DFT results

[r2SCAN] rock-salt zirconium(III) nitride (Fm-3m), (110) surface, film 14.5 angstroms in thickness: work function φ = 2.77 eV [expt.: ZrN (Fm-3m): work function = 3.9 eV]
[PBE] ordered Ta₀.₅Nb₀.₅WSi₄ (Cmm2), (010) surface, film 8.0 angstroms in thickness: work function φ = 4.39 eV
[r2SCAN] ordered Hf₀.₅Ti₀.₅N (P4/mmm), (110) surface, film 6.5 angstroms in thickness: work function φ = 2.19 eV
[PBEsol] TaWMo (I4mm), (110) surface, film 4.5 angstroms in thickness: work function φ = 4.60 eV
[PBEsol] ordered RuGe₀.₅Si₀.₅ (Pmn2₁), (010) surface, film 11.7 angstroms in thickness: work function φ = 4.78 eV
[optB88-vdW] AuTl₂ (I4/mcm), (101) surface, film 9.1 angstroms in thickness: work function φ = 3.66 eV
[PBE] titanium monoaluminide (TiAl) (Pmmm), (110) surface, film 9.5 angstroms in thickness: work function φ = 4.28 eV
[RPBE+D3] fcc aluminium, (111) surface, film 9.2 angstroms in thickness: work function φ = 4.00 eV [expt.: work function = 4.25 eV (single crystal, (111) face, clean surface)]
[RPBE] CoNiAl2 (P4/mmm), (110) surface, 4.0 Å film: work function φ = 4.62 eV
[r2SCAN+rVV10] LaI (P63/mmc), (11-20) surface, 4.0 Å film: work function φ = 2.72 eV
[LDA] CoPd (R-3m), (11-20) surface, film 9.2 angstroms in thickness: work function φ = 4.63 eV
[PBEsol] ThPd (Pnma), (001) surface, film 5.8 angstroms in thickness: work function φ = 3.15 eV